DFT results

Within r2SCAN meta-GGA, Ba2PdIrO6 (space group C2/m) is found to have a hole mass (along b) of 5.3 m_e, a hole mass (at 24° from [10−1]) of 5.8 m_e and a hole mass (at 10° from [101]) of 15 m_e.
Within r2SCAN meta-GGA, CaBe(PO4)F (space group #14) is found to have a hole mass (along a) of 6.8 m_e, a hole mass (along b) of 9.3 m_e and a hole mass (normal to the ab plane) of 24 m_e.